DFT results

compound	space group	functional	remark	average DOS within approximately ±0.4 eV of the Fermi level [states/eV per atom]
Ti3Mo	Imma	HSE	-	0.739
1T-platinum(IV) selenide	-	HSE06+D3(BJ)	doubtful: it relaxed to a cell whose proportions differ from the given one's by over 8%	0.178